amorphous 2:1:3 indium-gallium-zinc oxide, O atom (neighbours Ga at 1.85 Å (which has 4 O), Ga at 1.86 Å (5 O), Zn at 1.91 Å (4 O)), melt-quench model no. 1, without defects / HSE06 ΔSCF on r2SCAN geometries (remark: not checked against measurements; a learned potential made the glass) / core-level O 1s binding-energy shift (relative to its element's mean in the defect-free film) 0.55 eV
amorphous 2:3:1 indium-gallium-zinc oxide, hydroxyl's O at interstitial H (charge -1; with two electrons trapped on metals) / r2SCAN ΔSCF (remark: a learned potential made the glass; without the cell's charged background, about 0.2 eV higher per unit of positive charge; some sites may ionize in a larger cell; some sites include a lasting rearrangement of the glass; most sites are probably less stable than at charge +1) / core-level O 1s binding-energy shift (relative to its element's mean in the defect-free film, mean over 8 sites) 0.73 eV / core-level O 1s binding-energy shift (relative to its element's mean in the defect-free film, lowest of 8 sites) 0.34 eV / core-level O 1s binding-energy shift (relative to its element's mean in the defect-free film, highest of 8 sites) 1.26 eV
monoclinic ZrO2 (P21/c), Al on Zr's site next to interstitial H, charge -2, atom: O with 1 Al at 1.87 Å and 3 Zr at 2.19 to 2.31 Å, 1.9 Å from the defect / r2SCAN ΔSCF (remark: such values missed their lab check) / core-level O 1s binding-energy shift (relative to the same site in the perfect crystal) -0.74 eV / core-level O 1s binding-energy shift (relative to the mean over O's sites in the perfect crystal) -0.51 eV / initial-state part of the O 1s shift (relative to the same site in the perfect crystal) -0.79 eV / final-state (screening) part of the O 1s shift (relative to the same site in the perfect crystal) 0.05 eV
(101) surface of α-cristobalite SiO2 with a single-silanol density of 4.9 nm⁻², O atom (in a molecule with no bond to the surface; bonded to H and C; donating an H bond to O) of intact adsorbed EtCOOH, at a coverage of 0.61/nm² / r2SCAN ΔSCF on r2SCAN+rVV10 geometries (remark: not checked against measurements) / core-level O 1s binding-energy shift (relative to O bonded to H and C in gaseous EtCOOH) -0.67 eV / initial-state part of the O 1s shift (relative to O bonded to H and C in gaseous EtCOOH) 0.33 eV / final-state (screening) part of the O 1s shift (relative to O bonded to H and C in gaseous EtCOOH) -1.00 eV